Simulation summary

ordered Ga0.25Al0.75N (P3m1) by PET-MAD-S 1.6+D3(BJ) (machine-learned potential) -> heat of formation -1.45 eV per atom